When the Bi-Ga pair (Bi_Ge–Ga_Ge) in germanium (experimental lattice constants, q = 0) is calculated with DFT-r2SCAN (remark: such values missed their lab check; one k-point can split like atoms by about 0.3 eV), the mean initial-state Ge 2p binding energy shift of 3 atoms at 3.0 Å from the defect centre, relative to the pristine crystal is -0.33 eV, the mean initial-state Ge 2p binding energy shift of 3 atoms at 3.4 Å from the defect centre, relative to the pristine crystal is 0.13 eV, the mean initial-state Ge 2p binding energy shift of 5 atoms at 4.1 Å from the defect centre, relative to the pristine crystal is -0.02 eV and the mean initial-state Ge 2p binding energy shift of 3 atoms at 4.9 Å from the defect centre, relative to the pristine crystal is -0.09 eV.